Simulation summary

Compound; Space group; Case; Method; Remark; Result; observed
AlCr₄V; P4/mmm, #123; -; SevenNet-l3i5 (machine-learned potential); without LO-TO splitting; highest optical phonon frequency at Γ 353 cm^-1; -
OSc₂; I4₁/amd, #141; (100) slab, 10.9 Å thin film; HSE12s; doubtful: it includes the strain energy of another functional's geometry; surface energy σ 1.28 J/m²; -
μ-phase Ni₇Ta₆; -; (101̄1) slab, 12.3 Å thin film; DFT (PBEsol); -; mean density of states in a window of roughly ±0.2 eV centred on EF 1.036 states/eV per atom; -
I₄Li₂Mg; Cmmm, #65; neutral vacant I site (Va_I) (5-fold site), vs. pure elements, 42 atoms/cell; HSE06 hybrid DFT; doubtful: it includes the strain energy of another functional's geometry; E_f 3.51 eV; -
Fe5Co3PdNi; P4mm; (110) surface, 3.8 Å film; DFT (PBEsol); -; surface energy σ 2.45 J/m²; -
Ag2Al2STe3; C2; O substituting for S, 1 in 4; MS0; doubtful: it includes the strain energy of another functional's geometry; energy of substitution -2.10 eV; -
AuBa₄Ga; P4/mmm, #123; Y dopant on a Ba site (Y_Ba) (next to 5 Ba and 4 Ga), 1 out of 16; vdW-DF-cx; -; mean density of states in a window of roughly ±0.4 eV centred on EF 0.879 states/eV per atom; -
CN; Pnnm, #58; B dopant on a C site (B_C), 1 out of 16; PET-OMat-S (machine-learned potential); -; energy of substitution -2.71 eV; -
CaMg₅P₄; P3̄m1, #164; (112̄0) slab, 6.3 Å thin film; r2SCAN meta-GGA; -; IP 4.70 eV; -
LaMg₂Pt₂; I4/mmm, #139; (100) slab, 10.2 Å thin film; HSE06 hybrid DFT; doubtful; mean density of states in a window of roughly ±0.2 eV centred on EF 0.303 states/eV per atom; -
Ba₉Ga₄; I4/m, #87; (001) slab, 8.4 Å thin film; DFT (PBEsol); -; theoretical band gap 0.00 eV; -
Hf₄Ni₇PdSn₄; P4̄3m, #215; -; BEEF-vdW; -; heat of formation -0.50 eV/atom; -
As2Te3; P-1; -; r2SCAN+D3(BJ); -; "theoretical largest Eg near the Fermi energy 0.610 eV; theoretical occupied-unoccupied gap 0.610 eV"; As2Te3 (monoclinic, C2/m): band gap 1.0 eV (0 K)
CaYZn₄; Immm, #71; (100) slab, 8.8 Å thin film; r2SCAN+SOC; -; E_vac − EF 3.70 eV; -
AlN₃ScY; P3m1, #156; neutral vacant Sc site (Va_Sc) (site 1 of 2), 48-atom supercell; DFT (PBEsol); doubtful: the moment doesn't fit the electron count, so bands are partly filled on this k-mesh; "net μ_spin per cell 1.504 μB; largest on-site spin moment 0.200 μB"; -
AsHf₄Ir; P4/mcc, #124; (101) slab, 8.4 Å thin film; MS-PBEl; doubtful: the differences between the cells may be largely numerical noise or rounding; E_vac − EF 3.65 eV; -